Calculated properties

Calculations on an 8-layer stack of H-MoTe2 in AbA BcB CaC AbA BcB CaC AbA BcB stacking (sites lettered from the bottom, anions in capitals) with rev-vdW-DF2 with spin-orbit coupling (remark: not checked against measurements) yield a share of the CBM partial charge density in layer 3 from the bottom of 22 %, a share of the CBM partial charge density in layer 4 from the bottom of 7 %, a share of the CBM partial charge density in layer 5 from the bottom of 2 %, a share of the CBM partial charge density in layer 6 from the bottom of 0.00 %, a share of the CBM partial charge density in layer 7 from the bottom of 0.00 % and a share of the CBM partial charge density in layer 8 from the bottom of 0.00 %.
With HSE06 on r²SCAN+rVV10 geometries, we obtain for multilayer MoS2 with 8 layers in the AbA-BcB-CaC-AbA-BcB-CaC-AbA-BcB configuration (sites lettered from the bottom, anions in capitals) (remark: not checked against measurements) a share of the CBM partial charge density in layer 3 from the bottom of 0.00 %, a share of the CBM partial charge density in layer 4 from the bottom of 0.00 %, a share of the CBM partial charge density in layer 5 from the bottom of 0.00 %, a share of the CBM partial charge density in layer 6 from the bottom of 0.00 %, a share of the CBM partial charge density in layer 7 from the bottom of 0.00 % and a share of the CBM partial charge density in layer 8 from the bottom of 0.00 %.
Calculations on multilayer WSe2 with 8 layers in the AbA-BcB-CaC-AbA-BcB-CaC-AbA-BcB configuration (sites lettered from the bottom, anions in capitals) with r²SCAN+rVV10 (remark: not checked against measurements) yield a share of the CBM partial charge density in layer 3 from the bottom of 26 %, a share of the CBM partial charge density in layer 4 from the bottom of 10 %, a share of the CBM partial charge density in layer 5 from the bottom of 3 %, a share of the CBM partial charge density in layer 6 from the bottom of 1 %, a share of the CBM partial charge density in layer 7 from the bottom of 0.00 % and a share of the CBM partial charge density in layer 8 from the bottom of 0.00 %.